Simulation summary

1. clean α-Al2O3(1-102) surface, ordered monolayer of the amine C8H19N (R-NH2 → RNH2*, R = octyl), molecules packed at 4.11 per nm², 1 to a cell: rev-vdW-DF2 (remark: this kind of calculation missed its lab check; such tilts were far too large) chain tilt with respect to the substrate normal 46 degrees
2. Si(001)-2×1 with H termination, reaction GeH3SiH3(g) + H* → GeH3* + SiH4(g) (exchange with a surface group; the molecule's Ge atom gives one of its own H atoms to the leaving group, and takes the surface's) at a surface Si atom, slab area 2.36 nm² per cell: r2SCAN+rVV10 (remark: its k-points omit Γ, so the gap may be too wide) highest occupied level of the slab relative to the vacuum level before the reaction -5.38 eV, lowest unoccupied orbital energy of the unreacted slab on the vacuum scale -3.40 eV, E_HOMO − E_vac of the slab after the reaction step with any gaseous product removed -5.39 eV, position of the reacted slab's lowest empty electronic state relative to E_vac after release of any product gas -3.41 eV
3. H_i defect in amorphous In-Ga-Mg oxide, cation ratio In:Ga:Mg = 1:1:1, mean over samples: DD-PBE0 + transition-state theory with r2SCAN prefactors (remark: a learned potential made the glass; the activation energy is too high, to judge by measurements on In-Ga-Zn oxides) log10 of the defect diffusion coefficient in cm²/s for charge state +1 at 100 °C -20.1, log10 of the defect diffusion coefficient in cm²/s for charge state +1 at 200 °C -16.0, log10 of the defect diffusion coefficient in cm²/s for charge state +1 at 300 °C -13.4, log10 of the defect diffusion coefficient in cm²/s for charge state +1 at 400 °C -11.5
4. an extra Pt atom in amorphous HfO2, charge +2, mean over cells' lowest sites: r²SCAN (remark: a learned potential made the glass) Bader charge of Pt 0.82 e, total spin magnetic moment 0.0 μ_B
5. m-zirconium oxide, Hg incorporated on the Zr sublattice, charge -1, spin 1/2, about C1 symmetry, nucleus: Zr with 7 O at 2.01 to 2.33 Å, 4.67 Å from the atom with the most spin: DD-PBE0 on HSE06 geometries (remark: this charge is never the stable one; the isotropic part is numerically unsure by about 3 MHz; the isotropic part lacks core polarization) ⁹¹Zr isotropic hyperfine coupling constant -15.6 MHz
6. clean C54-TiSi2(001), O atom (in C6O5W; bonded to C, and to Ti of the surface; one of 2 alike) of reacted W(CO)6 (split into C6O5W (on Si and Ti) and O (on Si and Ti)), areal coverage of 0.64 per square nanometer: PBEsol ΔSCF on r2SCAN+rVV10 geometries (remark: its lab check passed, but had no case like this; the thin slab distorts; the surface is metastable, as it has a lower form; other products may be lower) EB(O 1s) (EF = 0, calibrated to one experimental line) 533.08 eV
7. amorphous Ga-Zn-O with Ga:Zn = 2:1, O atom (bonded to 2 Ga and 1 Zn; 3.08 Å from the defect) at interstitial H (charge -1; as a hydroxyl; nearest metals Zn at 2.3 Å, Ga at 2.4 Å, Zn at 2.9 Å, Ga at 2.9 Å and Ga at 3.1 Å): LAK on r2SCAN geometries (remark: such values missed their lab check; a learned potential made the glass; metals trap two of the electrons; includes a lasting rearrangement of the glass) oxygen-17 quadrupolar coupling C_Q 5.01 MHz
8. h-BN-like AlN with 6.25% Zr and 2.08% compensating vacancies on the cation sublattice, constrained to be planar, in-plane lattice fixed to that of wurtzite (0001) at -2% biaxial strain, one Al44Zr3N48 special quasirandom structure: r2SCAN+rVV10 effective coordination number of Al 3.3, average bond distance of Al to its bonded neighbors 1.790 Å, effective coordination number of Zr 4.0, average bond distance of Zr to its bonded neighbors 1.996 Å, effective coordination number of N 3.2, average bond distance of N to its bonded neighbors 1.799 Å
9. Ce-doped monoclinic ZrO2 (P21/c) with 12.5% of cation sites substituted, in-plane cell vectors of the polar phase's (001) plane scaled by 0% biaxial strain, own orientation of lowest energy, one special quasi-random Zr28Ce4O64 cell: HSE06 on r2SCAN+rVV10 geometries (remark: not checked against measurements) highest occupied state relative to that of the polar Pca2_1 film (anion alignment) -0.11 eV, CBM relative to the polar Pca21 film's CBM, anion-aligned 0.09 eV
10. clean Co(0001) surface, C atom (bonded to 2 N, and to Co of the surface) of intact adsorbed 1,3-dimethylimidazol-2-ylidene, areal coverage of 1.19 per square nanometer: PBEsol ΔSCF on r2SCAN+rVV10 geometries (remark: not checked against measurements) core-level C 1s binding-energy shift (relative to C bonded to 2 N in gaseous IMe, after adding the adsorbate-free surface's work function) 0.63 eV
11. o-hafnium dioxide (Pca2_1), Sr incorporated on the Hf sublattice, spin-polarized, total moment 2 μB at charge state +2 and 1 μB at charge state +1, not the lowest-energy structure but a metastable one at charge state +1: DD-r2SCAN + one-dimensional multiphonon theory with HSE06 coupling (remark: the same atoms are lower as another defect; from an extrapolated curve; such values missed their lab check badly, and real capture can be far faster) direct NMP hole capture cross section, 300 K, charge state +1 1.3e-16 cm²
12. Si(OCH3)4 + GeH4 → SiH(OCH3)3 + GeH3OCH3 (gas-phase ligand exchange): transition-state theory with Eckart tunneling on PBE0-D3(BJ)//ωB97X-D3(BJ) (remark: not checked against measurements) log₁₀ of the second-order rate constant (cm³ molecule⁻¹ s⁻¹) in the infinite-pressure limit at 100 °C -35.6, log₁₀ of the second-order rate constant (cm³ molecule⁻¹ s⁻¹) in the infinite-pressure limit at 200 °C -31.1, log₁₀ of the second-order rate constant (cm³ molecule⁻¹ s⁻¹) in the infinite-pressure limit at 300 °C -28.1, log₁₀ of the second-order rate constant (cm³ molecule⁻¹ s⁻¹) in the infinite-pressure limit at 400 °C -26.0
13. the reaction Ru(CH3)Cp(CO)2* + O* → Ru(CH3)(CO)2* + cyclo[CH(O)CHCHCHCH]* on Ru(0001): harmonic transition-state theory on RPBE//rev-vdW-DF2 (remark: a ligand is bound by another atom than usual; only an estimate, as no saddle converged) log10 of the reverse rate constant in s⁻¹ at 300 °C, per site at unit coverages 1.6
14. tetragonal (P42/nmc) HfO2:La with La at a cation-site fraction of 6.25% and compensating V_O at an O-site fraction of 1.56%, in-plane cell vectors of the polar phase's (111) plane scaled by +3% biaxial strain, own orientation of lowest energy, one special quasi-random Hf30La2O63 cell: DFT-LDA (remark: not checked against measurements; the tetragonal cell is distorted, and is tetragonal only on average) smallest pseudocubic lattice constant 5.093 Å, intermediate pseudocubic lattice parameter 5.117 Å, longest pseudocubic lattice constant 5.179 Å
15. amorphous 3:1:1 indium-gallium-zinc oxide, O atom (bonded to 3 In; 3.11 Å from the defect) at interstitial H (charge -1; as H on metal; nearest metals Zn at 1.6 Å, In at 2.3 Å, In at 2.6 Å, Zn at 3.7 Å and Ga at 3.7 Å): LAK on r2SCAN geometries (remark: such values missed their lab check; a learned potential made the glass; usually not the lowest form at this charge; includes a lasting rearrangement of the glass) oxygen-17 quadrupolar coupling C_Q 3.63 MHz
16. HCHO(ads) → HCO(ads) + H(ads) on Mo(110) at an I precoverage of 6.2 nm⁻², cell cross-section 1.12 nm^2: harmonic transition-state theory on rev-vdW-DF2 (remark: this method missed its lab check on clean surfaces' barriers; any barrier to entering the layer is left out) common logarithm of the reaction probability per surface collision from the gas phase at 300 °C, layer blocking not included 0.0
17. gas-phase ligand exchange WO2Cl2 + (CH3)2NNH2 → WO2(CH3N(CH3)NH)Cl + HCl: ωB97X-D3(BJ) new W–N bond length in the first product 1.95 Å, Mayer bond order of the first product's new tungsten–nitrogen bond 1.28, partial atomic charge (Hirshfeld) on W in product 1 0.73 e, d(H–Cl) of the new bond in the second product 1.28 Å, Mayer bond order of the new H-Cl bond in the second product 0.99
18. the reactant complex of the gas-phase protolysis Hf(N(CH3)2)4 + CH3OH → Hf(N(CH3)2)3(CH3O) + HN(CH3)2, singlet: ωB97M-V//ωB97X-D3(BJ) (remark: not checked against measurements) relative enthalpy ΔH at 298 K (isolated reactants taken as zero) -48.8 kJ/mol
19. amorphous 2:3:1 indium-gallium-zinc oxide, O atom (of a hydroxyl; neighbours Ga at 1.88 Å (which has 4 O), Ga at 1.95 Å (5 O); H at 1.011 Å; 1.01 Å from the defect) at interstitial H (charge +1; as a hydroxyl; nearest metals Ga at 2.3 Å, Ga at 2.5 Å, Ga at 2.5 Å, Ga at 2.9 Å and Zn at 3.0 Å): r2SCAN with half a core hole (remark: such values missed their lab check; a learned potential made the glass; includes a lasting rearrangement of the glass) chemical shift of the O K absorption edge onset vs. the same atom with the defect absent 2.13 eV, defect-induced shift of the same atom's O K-edge absorption centroid 1.95 eV
20. gallium(III) arsenide (F-43m), As_Ga substitutional defect in the Ga core of a pure-edge Lomer dislocation, Burgers vector 1/2⟨110⟩, line along ⟨110⟩, glide plane (001), core structure: 5/7 ring, one defect per 16.0 Å of line: r²SCAN (remark: this method missed its lab check in Si; includes the potential of a charged line, which depends on the cell; the crystal between the cell's cores is strongly sheared) defect–dislocation binding energy for q = +2, positive for attraction 2.10 eV
21. MgF2 (110) surface, reaction Mg(NH2)* + F* + NH3(g) → Mg(NH2)2* + HF(g) at a top Mg atom (originally bonded to 5 F), 1.58 nm^2 surface supercell: HSE06-D3(BJ)//r2SCAN+rVV10 (remark: not checked against measurements; a state may be metastable) reaction energy of ligand uptake 1.72 eV
22. vanadium aluminium carbide (P6_3/mmc), MAX phase, relaxed shear along [1-100] on (0001): GGA-PBEsol true shear stress at a shear strain of 1.4% 2.23 GPa, true shear stress at a shear strain of 3.5% 5.49 GPa, true shear stress at a shear strain of 7% 10.3 GPa, true shear stress at a shear strain of 8.8% 12.1 GPa, true shear stress at a shear strain of 10.5% 13.5 GPa, true shear stress at a shear strain of 11.8% 13.9 GPa
23. Al(111) clean surface, reaction WF6 → WF5* + F* (dissociative adsorption), periodic surface cell, 1.10 nm²: RPBE//r2SCAN+rVV10 (remark: r2SCAN+rVV10 missed its lab check on barriers; a higher saddle may lie on the way; the saddle covers only a later part of the step) forward reaction barrier from the adsorbed state 0.40 eV, ETS relative to separated reactants -0.01 eV, ΔE‡_overall, largest rise from any state to a subsequent one 0.40 eV
24. amorphous In-Zn-O with In:Zn = 5:1, In atom (neighbours O at 2.12, 2.15, 2.19, 2.20, 2.22 and 2.26 Å; nearest metal Zn at 2.89 Å), defect-free, melt-quenched sample 7: HSE06 ΔSCF on r2SCAN geometries (remark: not checked against measurements; a learned potential made the glass) In 3d core-level binding energy shift relative to the In average in the defect-free film -0.34 eV